DFT results

Compound  Space group  Theory  ΔHf [eV per atom]
Pt3P4  P1  r2SCAN+rVV10  -0.64
orthorhombic Nb4B  Pmmm  DFT-r2SCAN  -0.29
monoclinic Ni3EuSm4C  C2/m  DFT-r2SCAN  -0.27
rhombohedral AlGaO3  R3c  DFT-r2SCAN  -2.68
monoclinic TaGd2O5  P2_1/c  DFT-r2SCAN  -3.35
K2ReCl2F4  Cmc21  DFT-r2SCAN  -2.35
Rb2PaHfTe6  Fm-3m  r2SCAN+rVV10  -0.99
monoclinic V3P2O8  C2/m  DFT-r2SCAN  -2.42
triclinic HfRhAg2O5  P1  DFT-r2SCAN  -1.56
CoNi6Ga  P-6m2  DFT-PBEsol  -0.14
tetragonal Ti4O5  I4/m  r2SCAN+U  -2.90
BaCu2Te2  I4/mmm  r2SCAN+rVV10  -0.81